Calculated properties

bare (0001)-oriented cobalt surface, surface Co atom (bonded to 9 Co, and to Cl of the adsorbate; level with the adsorbate-free surface's top heavy atom; one of 6 alike) beside reacted GaCl3 (split into ClGa (on Co) and 2 × Cl (on Co)), coverage 1.19 per nm² by PBEsol ΔSCF on r2SCAN+rVV10 geometries (remark: its lab check passed, but had no case like this; other products may be lower; about the mean of a spin-split line) -> ΔBE(Co 2p3/2) vs. the substrate peak -0.25 eV